First-principles data

vacuum-separated Hf0.5Zr0.5O2 (001) slab containing 6 cation planes and constructed from the non-centrosymmetric orthorhombic structure (space group Pca2_1), polarization parallel to c, Hf and Zr on alternate planes, 1×2 cell, 2 × (OH⁻ added at the polarization's positive face, H⁺ added at its negative face), 2 Sm substituting Hf and 1 O vacancy per 53 Å² cell, dopants in the outermost cation layer at the polarization's positive face
functional: r²SCAN+rVV10
remark: this method missed its lab check; includes a lasting rearrangement of the host; the doped film is only metastable with the dopants in the middle; includes a rearrangement of a face with the dopants in the middle
Sm dopant segregation energy from the center of the film (negative favors segregation): -0.495 eV per Sm